Simulation summary

| crystal | symmetry | system | functional | result |
|---|---|---|---|---|
| Ta8SeS3 | I4mm, tetragonal | - | DFT (LDA) | density of states within about 0.4 eV of the Fermi level 0.518 states/eV per atom |
| Sc8SnP6 | R-3, rhombohedral | pressurized to 1.5 GPa | hybrid DFT (HSE06) | density of states within about 0.4 eV of the Fermi level 0.412 states/eV per atom |
| ZrIrCuAl | P42/mmc, tetragonal | - | DFT (r2SCAN) | density of states within about 0.4 eV of the Fermi level 0.447 states/eV per atom; energy relative to the F-43m order 88.07 meV/atom |
| Ca2LaYMg4Si4 | C2/m, monoclinic | - | r2SCAN+SOC | density of states within about 0.4 eV of the Fermi level 0.332 states/eV per atom |